Calculated properties

LDA gives FeTiTe [F-43m] (compare: mixture) a V0 (LDA) of 15.90 Å3/atom and an E_form calculated within the LDA of -0.613 eV/atom.